Formula & Symmetry & System & Method & Remark & Energy per atom referenced to the P-3m1-ordered phase with 20% unlike pairs [meV per atom] \\
\hline
W2SSe3 & P-6m2 & P-6m2 atomic arrangement with 15% mixed pairs & LDA & doubtful: it includes the strain energy of another functional's geometry & 1.071 \\
W2S3Se & P-6m2 & P-6m2 atomic arrangement with 20% mixed pairs & SevenNet-l3i5 (machine-learned potential) & doubtful: it includes the strain energy of another functional's geometry & -0.751 \\